Computed values

STe₇V₂W₂ in P3m1, -1% biaxial strain in the (0001) plane
functional: PBEsol+DMFT
theoretical band gap: 0.00 eV

TaNb2MoW12 in Fmmm, at 8 GPa
functional: BEEF-vdW
theoretical band gap: 0.00 eV

PX-phase O₃PbTi, at 5 GPa
functional: GW (G0W0 from r2SCAN)
theoretical band gap: 3.90 eV

BaZn2Si in Pmmn
functional: r²SCAN
theoretical band gap: 0.00 eV

Fe₂PdPtTe₈ in C2/m, +1% biaxial strain in the (001) plane
functional: GGA-PBEsol
theoretical band gap: 0.00 eV

MgNbRh₂ in Fm3̄m, on the lattice of MgNbFe2
functional: HISS
theoretical band gap: 0.00 eV

AlInMn₂N in P4/mmm, on the lattice of Mn2FeInN
functional: SCAN
remark: doubtful: it relaxed to a cell whose proportions differ from the given one's by over 8%
theoretical band gap: 0.00 eV

Ag₂HgS₂SnTe₂ in Fmm2
functional: GGA-PBEsol
theoretical band gap: 0.00 eV